With r²SCAN+rVV10, we obtain for a surface Pt atom (bonded to 9 Pt, and to N of the adsorbate; 0.2 Å above the adsorbate-free surface's top heavy atom) beside reacted NF3 (split into FN (on Pt) and 2 × F (on Pt)) on clean Pt(111) (coverage 0.94 × 10¹⁴ cm⁻²) (remark: other products may be lower) a length of the shortest platinum–platinum bond of 2.78 Å, a longest Pt–Pt bond of 2.95 Å and a substrate–adsorbate bond distance d(Pt–N) of 1.82 Å.